First-principles data

Ag3TaS2Te2 (Cmm2) was studied in PET-OMat-S (machine-learned potential), where its shear modulus (Hill average) equals 11.22 GPa, its Young's modulus (Hill average) equals 28.58 GPa and its highest zone-centre vibration of the computed cell equals 380.0 cm⁻¹.